Simulation summary

Within LAK ΔSCF on r²SCAN geometries, a Zn atom (neighbours O at 1.90 and 2.03 Å; H at 1.57 and 1.91 Å; nearest metal Ga at 3.01 Å; 1.57 Å from the defect) at an O vacancy holding two H (charge 0; as two H on metals; the missing O was bonded to 1 In, 1 Ga and 1 Zn; nearest metals Ga at 1.7 Å, Zn at 1.8 Å, In at 2.7 Å, Zn at 2.8 Å and In at 3.5 Å) in low-density amorphous structure of InGaZnO4 at 5.24 grams per cubic centimetre (remark: not checked against measurements; a learned potential made the glass) is found to have a Zn 2p binding energy relative to the average for zinc in the defect-free film of 0.16 eV.